Simulation summary

two-atom system of uncharged Mg and Sr in free space, lowest state identified, atoms colliding head-on, vs. initial relative kinetic energy by scalar-relativistic Hartree-Fock (remark: not checked against measurements) -> r$_{min}$(E = 1000 eV) 0.4938 angstrom, r$_{min}$(E = 3000 eV) 0.321 angstrom
polar orthorhombic (Pca21) ZrO2 with Ge on 6.25% of the cation sites, (111) film at +1% biaxial strain, one quasi-random Zr30Ge2O64 cell by HSE06 on r²SCAN+rVV10 geometries (remark: not checked against measurements) -> calculated E$_{g}$ (counting any defect levels) 5.47 eV
Σ35 (513)[11-2] symmetric tilt grain boundary in CsCl-type IrAl by r²SCAN + Landauer transport (remark: this method missed its lab check on pure metals' clean boundaries; may not be converged) -> RA product 8.18 fΩ m², average reflection probability R 71.8 %, Landauer–Büttiker conductance per unit area 0.08783 ×10¹⁵ S/m²
amorphous InGaZnO$_{4}$, In atom (bonded to 5 O; 2.72 Å from the defect) at interstitial H (charge -1; as H on metal; nearest metals Zn at 1.6 Å, Zn at 1.8 Å, In at 2.7 Å, In at 2.7 Å and Zn at 3.2 Å) by LAK on r²SCAN geometries (remark: such values missed their lab check, which had only other elements; a learned potential made the glass; usually not the lowest form at this charge; includes a lasting rearrangement of the glass) -> ¹¹⁵In nuclear quadrupole coupling constant (C_Q) -189 MHz
LuNiAl4 (Cmcm), r2SCAN structure, axes a < c < b by HSE06 -> specific Sharvin conductance, (111) plane 0.539 ×10¹⁵ S/m²
subsurface interstitial O under the Ru/Si-terminated CsCl-type RuSi(110) surface, 1.4 O nm⁻², minimum-energy subsurface site no deeper than 2.15 Å by rev-vdW-DF2 -> h_O above the clean-surface top atomic plane -1.21 angstrom, distance between O and the closest Si atom 1.81 angstrom, distance between O and the closest Ru atom 2.07 angstrom, O Bader charge -1.49 e
gaseous TaCl4(NEt2)⁻, doublet, anion of: tetrachloro(diethylamido)tantalum by ωB97X-D3(BJ) -> highest Hirshfeld spin population among the chlorine atoms 0.06, Hirshfeld spin population on the NEt2 ligand 0.07
Ni6 cluster on freestanding monolayer MoS$_{2}$ with one in 16 top S atoms missing, adsorbed without reacting with the surface by HSE06+D3(BJ)//r²SCAN+rVV10 (remark: the same calculation in r2SCAN+rVV10 missed its lab check; the program warned about an electronic state; the flat form isn't level) -> energy of the heaped or upright form less the flat-lying form -0.72 eV
the reaction SiH(CH3)2* → Si(CH3)2* + H* on Cu(111) by harmonic transition-state theory on rev-vdW-DF2 (remark: this method missed its lab check on barriers) -> log10(k$_{f}$/s⁻¹) at 200 °C 10.7, log10(k$_{f}$/s⁻¹) at 300 °C 11.3, log10(k$_{f}$/s⁻¹) at 400 °C 11.7, common logarithm of the rate constant of the back reaction in s⁻¹ per site, at 300 °C and unit coverages 11.6
substrate-free 1L-GaS with one adsorbed Ni atom by r²SCAN+rVV10+SOC (remark: the same atoms are lower as another defect; an unsure charge correction; such values missed their lab check) -> ε(-2/-1) − E$_{v}$ 3.25 eV, E$_{c}$ − ε(-2/-1) -0.44 eV, charge-state transition energy E(-1/-2) on the absolute vacuum scale -3.24 eV
clean MgO(100) surface, etch step *OH + *OH → *O + H2O(g) (H2O forming from OH and a neighbouring OH; once the site has reacted with 2 HF), computational cell spanning 1.41 nm² in the surface plane by r²SCAN+rVV10 (remark: the saddle covers only a later part of the step) -> O-H distance at the transition state (a bond that the reaction forms) 1.39 Å, oxygen–hydrogen separation in the transition state for the bond that breaks 1.07 angstrom, O-Mg distance at the transition state (a bond that the reaction breaks, shortest of 5) 2.02 Å, O-Mg distance at the transition state (a bond that the reaction breaks, longest of 5) 4.21 Å
amorphous Si3N4 with 4.3 NH2 and 4.3 NH per nm², reaction N-H* + Ru(EtCp)2 → N-Ru(EtCp)* + EtCpH (Ru(EtCp)2 = bis(ethylcyclopentadienyl)ruthenium) at a full inhibitor layer of 2,2,6,6-tetramethyl-3,5-heptanedione (enol) (bound by Hthd + NH2* → C11H19O2* + NH3; 1.7 per nm²), less one molecule per cell,, 1.16 nm² cell by r²SCAN+rVV10 (remark: one patch of a glass that a learned potential made; the reference layer relaxed to a lower form; the slab has a lower form) -> reacting H–C bond distance at the saddle point 1.27 angstrom, reacting Ru–N bond distance at the saddle point 2.11 angstrom, reacting N–H bond distance at the saddle point 1.48 angstrom, minimum reacting Ru-C separation at the transition state among 5 2.20 angstrom, TS Ru–C distance (reacting, longest of 5) 3.31 angstrom